## CdZn4Se5 in I-4, tetragonal
r²SCAN+rVV10 results
magnetization M: 0.00 μB per atom

## HfZnSi in Pnma
r2SCAN results
magnetization M: 0.00 μB per atom

## Mg4Hf4Zr8N16H in I4mm, tetragonal
r2SCAN results
magnetization M: 0.00 μB per atom

## Ti8O15 in Cmm2, orthorhombic
r2SCAN results
magnetization M: 0.00 μB per atom

## RbGaTe2 in I-42d, tetragonal
r²SCAN+rVV10 results
magnetization M: 0.00 μB per atom

## YNiPt2 in P63/mmc
r2SCAN results
magnetization M: 0.24 μB per atom

## rock-salt RbF in Fm-3m, cubic
r2SCAN results
magnetization M: 0.00 μB per atom

## ZrSiSb in I4/mmm, tetragonal
r2SCAN results
magnetization M: 0.00 μB per atom